Computed values

At the r²SCAN0 level, nitrogen replacing oxygen (N(O)) in LaYO3 (space group P6/mmm, no. 191) (1 in 18) shows a calculated maximum bandgap in the neighbourhood of the Fermi energy of 3.787 eV, a calculated energy gap between occupied and unoccupied states of 3.787 eV, a total spin magnetic moment of the cell of 1 Bohr magnetons and a maximum atom-resolved spin moment of 0.788 Bohr magnetons.

According to GW (G0W0 from r²SCAN), Mg5ZnN4 (space group Pmmn, no. 59) has a calculated maximum bandgap in the neighbourhood of the Fermi energy of 2.071 eV and a calculated energy gap between occupied and unoccupied states of 2.071 eV.

According to QSGW, cristobalite-like GeSe2 (space group I-42d, no. 122) has a calculated maximum bandgap in the neighbourhood of the Fermi energy of 2.947 eV and a calculated energy gap between occupied and unoccupied states of 2.947 eV. Measurements on GeSe2 (amorphous) find an optical gap of 2.24 eV (298 K, approximate).

According to DD-RSH-CAM, a neutral native oxygen interstitial (O(i)) in SrPO3F (space group P2_1/c, no. 14) (24-atom cell) has a calculated maximum bandgap in the neighbourhood of the Fermi energy of 10.15 eV and a calculated energy gap between occupied and unoccupied states of 10.15 eV.

At the HSE06 level, a neutral vacancy on the nitrogen sublattice (V(N)) (next to 1 Ga and 3 In) in In4GaAlN6 (space group P3, no. 143) (36-atom cell) shows a calculated maximum bandgap in the neighbourhood of the Fermi energy of 2.061 eV and a calculated energy gap between occupied and unoccupied states of 0.000 eV.

At the optB86b-vdW level, a neutral vacancy on the selenium sublattice (V(Se)) (site 2 of 3) in Tl2SiSe3 (space group P-1, no. 2) (36-atom cell) shows a calculated maximum bandgap in the neighbourhood of the Fermi energy of 1.463 eV and a calculated energy gap between occupied and unoccupied states of 1.463 eV. In the lab, undoped Tl2SiSe3 (phase not stated) shows a band gap of 2.1 eV.

According to HSE06, hafnium replacing yttrium (Hf(Y)) in orthorhombic perovskite YGaO3 (25% Hf) has a calculated maximum bandgap in the neighbourhood of the Fermi energy of 4.891 eV and a calculated energy gap between occupied and unoccupied states of 0.000 eV.

According to HISS, indium replacing tin (In(Sn)) in chalcopyrite CdSnAs2 (1 in 8) has a calculated maximum bandgap in the neighbourhood of the Fermi energy of 0.645 eV and a calculated energy gap between occupied and unoccupied states of 0.000 eV. Experiment gives undoped CdSnAs2 (chalcopyrite, I-42d) a band gap of 0.26 eV.

According to r2SCAN, phosphorus replacing arsenic (P(As)) in Tl2CuAsO4 (space group P2_1, no. 4) (1 in 4) has a calculated maximum bandgap in the neighbourhood of the Fermi energy of 1.957 eV and a calculated energy gap between occupied and unoccupied states of 1.957 eV.

According to HSE06, MgSiO3 (space group Imm2, no. 44) has a calculated maximum bandgap in the neighbourhood of the Fermi energy of 6.624 eV and a calculated energy gap between occupied and unoccupied states of 6.624 eV. In experiments on MgSiO3 (enstatite, Pbca), the band gap is 8.8 eV (300 K, normal-incidence specular reflectance).

According to PBEsol+D3(BJ), a neutral P vacancy (site 3 of 3) in In5N2P3 (space group Cm) (30-atom cell) has a calculated maximum bandgap in the neighbourhood of the Fermi energy of 0.213 eV and a calculated energy gap between occupied and unoccupied states of 0.000 eV.

According to HSE06, Cd substituting for Ga (site 2 of 3) in AgInGa4Te8 (space group C2) (12.5% Cd) (remark: doubtful: a hybrid seldom loses a moment, so this one has probably kept a false state from its start) has a calculated maximum bandgap in the neighbourhood of the Fermi energy of 0.675 eV, a calculated energy gap between occupied and unoccupied states of 0.000 eV, a total spin magnetic moment of the cell of 0.000 Bohr magnetons and a maximum atom-resolved spin moment of 0.000 Bohr magnetons.